Formula & Space group & Case & Functional & Remark & Heat of formation [eV/atom] \\
\hline
ordered Hf₀.₅Zr₁.₅V₂C₃N & No. 6 & - & r²SCAN & - & -1.0 \\
Au3AgSn3 & R-3 & - & vdW-DF3-opt1 & doubtful: it includes the strain energy of another functional's geometry & -0.1 \\
YRhGe & Pnma & - & MACE-MPA-0 (machine-learned potential) & - & -1.0 \\
Li₂PdBr₆ & No. 162 & - & vdW-DF2 & - & -1.1 \\
InGa₄AlP₄Sb₂ & No. 8 & - & r²SCAN & - & -0.3 \\
LaPtAl & No. 62 & - & HSE & doubtful: it includes the strain energy of another functional's geometry & -1.2 \\
YInSe₃ & No. 156 & - & r²SCAN+D3(BJ) & - & -1.4 \\
PbGe2Br6 & C2/m & sheet, 1 layer & rVV10 & - & -0.9 \\
MgZn3S3Te & Pm & - & r²SCAN & - & -1.0 \\
Sc₃CoGa₃Sn₂ & No. 189 & - & r²SCAN & - & -0.6 \\
ordered ScP₀.₅As₀.₅ & No. 166 & - & MACE-MPA-0 (machine-learned potential) & - & -1.4 \\
Sr₂Au₂Ge₃ & No. 63 & - & HSE & doubtful: it includes the strain energy of another functional's geometry & -0.5 \\